DFT results

| Crystal | Method | Closest C(ads)–Ru(surf) contact [Å] | Closest H(ads)–Ru(surf) contact [Å] | max. C-C bond length (adsorbate) [Å] |
|---|---|---|---|---|
| CH3C(C)CHCCH3 adsorbed on Ru(0001) | rev-vdW-DF2 | 1.97 | 1.99 | 1.51 |